Simulation summary

1. ZrSb in P213, (111) surface plane, top layer Zr, then 3 Sb and, on the other side, top layer Sb, then 3 Zr: r2SCAN average surface formation energy 1.29 J m-2, mean direction-averaged surface stress (tensile positive) 1.4 N/m
2. zinc monoxide, complex formed by gallium incorporated on the zinc sublattice and gallium incorporated on the zinc sublattice: HSE06 complex binding energy (isolated defects minus complex) for p-type limit, EF = Ev -0.56 eV, complex binding energy (isolated defects minus complex) for EF = Ev + Eg/2 -0.56 eV, complex binding energy (isolated defects minus complex) for n-type limit, EF = Ec -0.56 eV, complex binding energy (isolated defects minus complex) for neutral pair from neutral constituents -0.56 eV
3. elemental silicon, interstitial antimony diffusion, singly positive: RPA+ on HSE06's orbitals (remark: In r2SCAN a form with the displaced host atom further from the guest, or the host further rearranged, lies up to 0.3 eV below the lowest compact form) 3D migration barrier 0.78 eV
4. L10 NiCu in P4/mmm, (100) surface plane, top layer half a layer of Ni, then Cu: r2SCAN WF 4.50 eV
5. CsCl-type lead monoselenide, (211) surface plane, top layer PbSe, then PbSe: r²SCAN+rVV10 WF 5.10 eV
6. LaPtZn3 in Cmcm, (110) surface, ending in Zn over La: r2SCAN surface relaxation Δz of the outer Zn atoms (relative to the slab center, outward positive) -0.06 Å
7. BiS2 in C2/m, (311) surface, ending in S over S and Bi, from the bulk band edges: r²SCAN+rVV10 E_vac − E_CBM 4.25 eV
8. celestine (strontium sulphate), (100) surface plane, top layer O, then S, 2 O and Sr, from the bulk band edges: r2SCAN ionization energy 9.38 eV